| compound | method | remark | nearest surface Si distance from adsorbate Mo [Å] | shortest bond between an Mo atom of the adsorbate and an Mo atom of the surface [Å] | nearest surface Si distance from adsorbate Cl [Å] | d<sub>max</sub>(Mo-Cl) within the adsorbate [Å] |
|---|---|---|---|---|---|---|
| MoCl5 adsorbed on Si-terminated tetragonal MoSi2(112) | rev-vdW-DF2 | some starts fell apart, so it may be short-lived | 2.48 | 3.41 | 2.17 | 2.73 |